{"compound": "Pd₅NiGe₃", "space_group": "Amm2, orthorhombic", "system": "-2.4% (001) biaxial strain", "method": "r2SCAN", "density of states within about 0.2 eV of the Fermi energy [states/eV per atom]": 0.222, "strain energy [meV per atom]": 9.726, "mean biaxial stress (tension positive) [GPa]": -4.436}